First-principles data

monoclinic ZrO2 in P21/c, N on O's site next to Sr on Zr's site, charge +2, spin 1/2, on the O site with 3 Zr at a mean 2.09 Å, about C1 symmetry, nucleus: Sr with 7 O at 2.28 to 3.05 Å, part of the defect, 3.39 Å from the atom with the most spin; HSE06 (remark: the isotropic part lacks core polarization); isotropic HFC of ⁸⁷Sr: -0.34 MHz; ⁸⁷Sr anisotropic hyperfine coupling b (A∥ = a + 2b): -0.16 MHz